Simulation summary

At the r2SCAN+rVV10 level, Ag3Ru(NH3)6(CN)6·2H2O [P-1] shows a quadrupole coupling size (O) of 8.65 MHz and a highest NQR line (O) of 2.35 MHz.

According to r²SCAN, Y₂Au₂Zn₃ [C2/m] has a mean Bader basin volume (Y) of 15.8 Å³, a mean Bader basin volume (Au) of 27.3 Å³ and a mean Bader basin volume (Zn) of 16.9 Å³.

According to r²SCAN, AgTiMoO₆ [P1] has a hole mass (at 4° from [01−1]) of 1.0 m_e, a hole mass (at 4° from a) of 2.6 m_e and a hole mass (at 11° from [011]) of 4.5 m_e.

At the r2SCAN+rVV10 shifted to the HSE06 gap level, SiH₂ClF [Cmc2₁] shows a refractive index at long wavelengths of 1.55, an electronic permittivity of 2.42, a refractive index at 589 nm of 1.57, a birefringence at long wavelengths of 0.113, a birefringence at 589 nm of 0.121 and a Abbe number of 54.

According to HSE06, KHS4 [P-1] has a theoretical band gap of 2.22 eV.

According to r2SCAN+rVV10, C₁₂H₂₂N₄O₁₀ [P1̄] has an electron mass (at 2° from b) of 3.8 m_e and an electron mass (at 23° from the normal to the bc plane) of 26 m_e.

According to r2SCAN+U, SrMn₄O₈ [C2/m] has an elastic constant (C11) of 187 GPa, an elastic constant (C12) of 51.0 GPa, an elastic constant (C13) of 21.0 GPa, an elastic constant (C22) of 290 GPa, an elastic constant (C23) of 29.2 GPa and an elastic constant (C33) of 124 GPa.

At the r²SCAN level, Sc₆Ni₂Te [Immm] shows a theoretical band gap with spin-orbit coupling of 0.00 eV.

According to r²SCAN, Mg₁₆MnAl₁₂ [Cm] has a magnetic moment of 0.00 μB per atom.

At the r2SCAN+rVV10 level, La2CuInSe4 [Cmcm] shows a nearest neighbours (Cu–Se) of 2.46 Å, a nearest neighbours (La–Se) of 2.92 Å and a nearest neighbours (In–Se) of 3.27 Å.

At the r²SCAN level, NiRh₄Cu [P4/mmm] shows an absorption of a small sphere in water (400 to 700 nm) of 8.8 μm²/μm³ and an absorption of a small sphere in water (700 to 1350 nm) of 2.1 μm²/μm³.

At the r2SCAN+rVV10 level, CdCl₂·H₂O [Cmcm] shows an electron mass (along c) of 0.39 m_e, an electron mass (along a) of 0.42 m_e and an electron mass (along b) of 0.43 m_e.

According to r²SCAN, Ba2Pt6GeAs [R-3m] has a theoretical band gap of 0.00 eV.

According to HSE06, Ba₂Ag₂Te₃ [C2/m] has a theoretical least direct gap of 2.05 eV, a theoretical band gap with spin-orbit coupling of 1.72 eV and a theoretical least direct gap with spin-orbit coupling of 1.88 eV.

At the r2SCAN+rVV10 level, C11H19NO [P21] shows an electrons per atom (filled shells, C 2p) of 2.9, a band centre from the valence band top (filled shells, C 2p) of -4.56 eV, an electrons per atom (filled shells, H 1s) of 0.7, a band centre from the valence band top (filled shells, H 1s) of -5.12 eV, an electrons per atom (filled shells, O 2p) of 4.8 and a band centre from the valence band top (filled shells, O 2p) of -3.33 eV.

According to r2SCAN+U shifted to the HSE06 gap, Rb₂UI₅Cl [I4mm] has a refractive index at long wavelengths of 1.86, an electronic permittivity of 3.47, a refractive index at 589 nm of 1.93, a birefringence at long wavelengths of 0.043, a birefringence at 589 nm of 0.058 and an onset of direct absorption at 1 per μm of 2.69 eV.

According to r²SCAN, YAg₄Zn₂ [I4/mmm] has a mean Bader basin volume (Y) of 16.0 Å³, a mean Bader basin volume (Ag) of 20.3 Å³ and a mean Bader basin volume (Zn) of 14.7 Å³.

At the r²SCAN level, ZrPtZn₂ [Cmcm] shows an electrons per atom (filled shells, Zr 4d) of 3.3, a band centre from the Fermi level (filled shells, Zr 4d) of -2.25 eV, an electrons per atom (filled shells, Pt 5d) of 9.1, a band centre from the Fermi level (filled shells, Pt 5d) of -3.74 eV, an electrons per atom (filled shells, Zn 3d) of 9.9 and a band centre from the Fermi level (filled shells, Zn 3d) of -7.39 eV.

At the r²SCAN level, Zr₃TaC₄ [Cmmm] shows a nearest neighbours (Ta–C) of 2.27 Å and a nearest neighbours (Zr–C) of 2.32 Å.

According to r²SCAN, HfVGaN [P-3m1] has a nearest neighbours (V–N) of 2.04 Å, a nearest neighbours (Hf–N) of 2.22 Å and a nearest neighbours (V–Ga) of 2.72 Å.

At the r²SCAN level, KAl(BH₄)₄ [Fddd] shows a shear modulus of 4.5 GPa, a Young's modulus of 11.6 GPa, a Poisson ratio of 0.31, a density of 0.96 g/cm³, a hydrostatic bulk modulus of 9.9 GPa and a universal anisotropy index of 3.6.

At the r²SCAN level, LaMgCuGa [F-43m] shows a plasma frequency of 4.95 eV, a rms Fermi velocity of 7.02 ×10⁵ m/s and a resistivity times mean free path of 14.3 ×10⁻¹⁶ Ω m².

According to r2SCAN+rVV10, C4H8N10O6 [P-1] has an electron effective mass of 15.00 electron masses.

At the r²SCAN level, Ca₃Ru₄Sn₄ [I4̄3m] shows a colour CIELAB (L*) of 70, a colour CIELAB (a*) of 6, a colour CIELAB (b*) of -4 and a colour CIELAB (C*) of 8.

At the r2SCAN+rVV10 level, the 119Sn nuclear gamma resonance (NGR) spectrum of KSnAs [P6₃mc] shows an isomer shift against CaSnO3 or SnO2 (Sn) of 2.36 mm/s, a quadrupole splitting (Sn) of 1.40 mm/s, a field gradient Vzz (Sn) of -16.9 ×10²¹ V/m² and a field gradient's asymmetry (Sn) of 0.00.

At the r²SCAN level, Sr₂MnCrN₄ [Pmmn] shows a distance to the next valence band of its spin of 0.08 eV.

According to r²SCAN, YCuGa₂ [R3̄m] has a permittivity at 633 nm (ε1) of -0.77 and a permittivity at 633 nm (ε2) of 11.

At the r2SCAN+rVV10 level, MgI₂·8H₂O [Cmce] shows a theoretical band gap of 4.38 eV.

At the r2SCAN+U+rVV10 level, Fe₂Cl₃F [C2/m] shows an electrons per atom (filled shells, Fe 3d) of 6.2, a band centre from the valence band top (filled shells, Fe 3d) of -3.54 eV, an electrons per atom (filled shells, Cl 3p) of 5.6, a band centre from the valence band top (filled shells, Cl 3p) of -2.95 eV, an electrons per atom (filled shells, F 2p) of 5.7 and a band centre from the valence band top (filled shells, F 2p) of -5.14 eV.

At the r²SCAN level, Ca₆Ge₂O [Fm3̄m] shows an electron effective mass of 0.19 electron masses.

According to r²SCAN, LaIrGe [P6₃/mmc] has a wavelength (dip in reflectance) of 520 nm and a reflectance (dip in reflectance) of 45 %.

At the r²SCAN level, Sc₄TiCo₅ [P4/mmm] shows a mean Bader basin volume (Sc) of 10.7 Å³, a mean Bader basin volume (Ti) of 10.3 Å³ and a mean Bader basin volume (Co) of 19.4 Å³.